Computed values

According to r2SCAN+rVV10, a freestanding Hf0.5Zr0.5O2 membrane with (100) faces and 6 cation layers, derived from the centrosymmetric Pbcn polymorph (indices based on a 4.9 × 5.7 × 5.2 Å unit cell, layered Hf/Zr ordering, bare surfaces) (remark: not checked against measurements) has a mean cation Bader charge in cation layer 1 (counted from the surface, mean of both faces) of 2.56 e, a mean cation Bader charge in cation layer 2 (counted from the surface, mean of both faces) of 2.68 e and a mean cation Bader charge in cation layer 3 (counted from the surface, mean of both faces) of 2.68 e.

According to r2SCAN+rVV10, a slab model of the monoclinic ZrO2 (110) surface (P21/c, free-standing, 8 cation layers) (biaxially strained by -3%, no adsorbates) (remark: not checked against measurements) has a mean cation Bader charge in cation layer 1 (counted from the surface, mean of both faces) of 2.59 e, a mean cation Bader charge in cation layer 2 (counted from the surface, mean of both faces) of 2.64 e, a mean cation Bader charge in cation layer 3 (counted from the surface, mean of both faces) of 2.67 e and a mean cation Bader charge in cation layer 4 (counted from the surface, mean of both faces) of 2.66 e.

At the r2SCAN+rVV10 level, a freestanding polar orthorhombic (Pmn2_1) HfO2 (010) slab with 4 cation layers (indexed with a = 3.4 Å, b = 5.1 Å, c = 3.8 Å, no adsorbates) (remark: not checked against measurements) shows a mean cation Bader charge in cation layer 1 (counted from the surface, mean of both faces) of 2.60 e and a mean cation Bader charge in cation layer 2 (counted from the surface, mean of both faces) of 2.65 e.

According to r2SCAN+rVV10, the 6-cation-layer rutile (P42/mnm) TiO2(101) slab in vacuum (cell: 2×1, cell area: 50 Å², H2O uptake: 7 per face per cell) (remark: not checked against measurements; some molecules are loosely bound and turn easily; sensitive to the arrangement of H) has a mean cation Bader charge in cation layer 1 (counted from the face with the higher vacuum level) of 2.35 e, a mean cation Bader charge in cation layer 2 (counted from the face with the higher vacuum level) of 2.36 e, a mean cation Bader charge in cation layer 3 (counted from the face with the higher vacuum level) of 2.37 e, a mean cation Bader charge in cation layer 4 (counted from the face with the higher vacuum level) of 2.37 e, a mean cation Bader charge in cation layer 5 (counted from the face with the higher vacuum level) of 2.37 e and a mean cation Bader charge in cation layer 6 (counted from the face with the higher vacuum level) of 2.36 e.

According to r2SCAN+rVV10, a freestanding (100)-oriented film of rocksalt MgO (Fm-3m, 5 cation layers thick) (clean slab) (remark: not checked against measurements) has a mean cation Bader charge in cation layer 1 (counted from the surface, mean of both faces) of 1.68 e, a mean cation Bader charge in cation layer 2 (counted from the surface, mean of both faces) of 1.67 e and a mean cation Bader charge in cation layer 3 (counted from the surface, mean of both faces) of 1.67 e.